Calculated properties

Hf2ZrNi4Si4 (hafnium zirconium nickel silicide) [#71], +1% uniaxial strain parallel to [001] by DFT-r2SCAN => lattice parameter a 3.822 Å, unit-cell edge length b 6.345 Å, unit cell dimension c 12.71 Å, crystallographic density Dx 8.568 g cm⁻³, nearest-neighbor distance averaged over all atoms 2.456 Å, shortest Ni–X distance (X in the first shell) 2.343 Å
Cs4CrTe4 (cesium chromium telluride) [#121] by DFT-PBEsol => lattice parameter a 7.492 Å, unit cell dimension c 14.92 Å, crystallographic density Dx 4.339 g cm⁻³, nearest-neighbor distance averaged over all atoms 3.086 Å